Simulation summary

Na5H7Se4O18 [P-1] (+2.4% biaxial strain in the (010) plane) was studied in r2SCAN, where its computed bandgap equals 4.26 eV.

monoclinic MgSn5O6 [Cm] (+2.4% axial strain in the [010] direction) was studied in HSE06+D3(BJ), where its computed bandgap equals 1.97 eV.

Within HSE06@PBE, tetragonal MgZnO2 [I-42d] (biaxially strained by +1% in the (100) plane) is found to have a computed bandgap of 3.76 eV. As measured, Mg0.5Zn0.5O (alloy) has a band gap of 4.5 eV (film, metastable solid solution).

Within SCAN, orthorhombic Al2SeS [Pmn21] is found to have a computed bandgap of 2.01 eV.

Within AM05, MgZnGaAl3O8 [R3m] (+1.6% biaxial strain in the (0001) plane) is found to have a computed bandgap of 3.77 eV.

trigonal Mg3CdZn2O6 [P3m1] was studied in PBEsol, where its computed bandgap equals 1.59 eV.

CdHgBe2Te4 [P3m1] was studied in HSE06+D3(BJ), where its computed bandgap equals 1.47 eV.

In2GaAlO6 [R3] (-2.25% uniaxial strain along [1-100]) was studied in PBEsol+D3(BJ), where its computed bandgap equals 2.13 eV.

A sheet of Bi2InSbSe6 was studied in PBEsol+D3, where its computed bandgap equals 0.74 eV.

tetragonal Pb2HfSnO6 [P4/mmm] was studied in HSE06@PBE, where its computed bandgap equals 3.63 eV.

Within HSE06, rhombohedral ScIn2GaO6 [R3] ((0001) in-plane biaxial strain of -3.6%, no out-of-plane cell relaxation) is found to have a computed bandgap of 4.33 eV.

trigonal KAgBr2 [P-3m1] (biaxially strained by -0.75% in the (0001) plane) was studied in PBE, where its computed bandgap equals 2.27 eV.